Calculations on ScGaAl2N4 (P4mm) with PBE yield an elastic constant C13 of 147.1 GPa, an elastic constant C33 of 350.7 GPa, an elastic constant C44 of 205.2 GPa, a Poisson's ratio (Hill average) of 0.203, a longitudinal speed of sound in a polycrystal of 9.372 km/s and a transverse speed of sound in a polycrystal of 5.722 km/s. With PBE, we obtain for ordered ZnSe0.5Te0.5 (P3m1) an elastic constant C13 of 26.04 GPa, an elastic constant C33 of 95.72 GPa and an elastic constant C44 of 19.74 GPa. Calculations on ordered AlAs0.5Sb0.5 (R3m) with optB88-vdW yield an elastic constant C13 of 26.63 GPa, an elastic constant C33 of 116.6 GPa, an elastic constant C44 of 30.86 GPa, a Poisson's ratio (Hill average) of 0.241, a Vickers hardness (empirical estimate) of 5.247 GPa and a longitudinal speed of sound in a polycrystal of 5.129 km/s. Calculations on Al3PAs2 (I-4m2) with LDA yield an elastic constant C13 of 60.61 GPa, an elastic constant C33 of 117.4 GPa, an elastic constant C44 of 55.64 GPa, a Poisson's ratio (Hill average) of 0.273, a Vickers hardness (empirical estimate) of 6.466 GPa and a longitudinal speed of sound in a polycrystal of 6.403 km/s.